Calculated properties

GaInO₄Zn in P2/m, (V(In) + N(O)) complex, row-ordered Ga/Zn, charge state +1, C1 symmetry
functional: r2SCAN meta-GGA
remark: the defect has a further local mode, which wasn't calculated
mean distance from N to 2 O neighbours (for the defect's N): 1.386 Å
net spin moment: 1 μB

polar orthorhombic HfO₂ in Pca2₁, (Y(Hf) + N(O)) complex, q = +2, 3-coordinate O site, point group C1
functional: HSE06 at r2SCAN's lattice
mean distance from N to 2 O neighbours (for the defect's N): 1.446 Å